spinel Y2MgSe4, Se self-interstitial, at the allowed chemical potentials that minimize its formation energy by r2SCAN+rVV10 with HSE06 band edges => formation energy with the Fermi level at midgap 1.31 eV